Compound & Space group & Case & Method & Remark & ω$_{max}$(Γ) [cm⁻¹] \\
\hline
In2MnFeO6 & P-6m2 & - & PET-OMat-S (machine-learned potential) & without LO-TO splitting & 655 \\
AlRu & Pm-3m & on the lattice of ZrRu & SevenNet-0 (machine-learned potential) & without LO-TO splitting & 85 \\